compound, symmetry, theory, remark, ΔE_f [eV atom⁻¹]
lithium hexafluorostannate (Li2SnF6), #150, PBEsol+D3, doubtful: it includes the strain energy of another functional's geometry, -2.77